Calculated properties

amorphous SiO2 with 4.1×10¹⁴ OH/cm², HfCl4 adsorbed on a full inhibitor layer of benzotriazole (bound by benzotriazole + OH* → C6H4N3* + H2O; 2.1 per nm²), 1.45 nm² cell / r2SCAN+rVV10 (remark: not checked against measurements; one patch of a glass that a learned potential made; the slab has a lower form) / adsorption energy for molecular (undissociated) adsorption, negative if favorable -1.13 eV
clean Ru(0001) surface, reaction Hf(OtBu)4 → Hf(OtBu)3* + OtBu* (Hf(OtBu)4 = tetrakis(tert-butoxo)hafnium) at a full inhibitor layer of butanethiol (bound by BuSH → C4H9S* + ½ H2; 5.7 per nm²), 1.57 nm² cell / rev-vdW-DF2//r2SCAN+rVV10 (remark: not checked against measurements; a surface atom is drawn up, over an unknown barrier; from a constrained structure, not a true saddle) / TS energy relative to separated reactants 9.19 eV / surface reaction barrier starting from the adsorbed state 9.84 eV / change in transition-state energy on inhibition, inhibited minus uninhibited, most favourable site on each surface 10.85 eV
Mn substituting for Ni at the Σ3 (111)[1-10] symmetric tilt grain boundary in CsCl-type NiAl, 7.04 solute atoms per nm² / r2SCAN + Landauer transport (remark: this method missed its lab check on pure metals' clean boundaries; what a magnetic solute adds depends strongly on the functional; may not be converged) / specific resistance for spin-up electrons 1.48 fΩ m² / RA_↓ 6.41 fΩ m²
β-Ga2O3 (C2/m) with In on 4.17% of the Ga sites (1.6×10²¹ cm⁻³), periodic array of neutral dopants, site beside 6 O, at the undoped r2SCAN lattice, site symmetry m, no spin-orbit coupling / TASK on r2SCAN geometries (remark: not checked against measurements) / ΔE_VBM (doped minus undoped, host cores aligned) -0.015 eV / unfolded weight at the valence band edge Ev 97 % / In contribution to the valence band maximum 0.5 % / ΔEC on doping (host-core aligned) 0.011 eV / spectral weight retained by the conduction band edge 99 % / In contribution to the conduction band minimum 2.9 %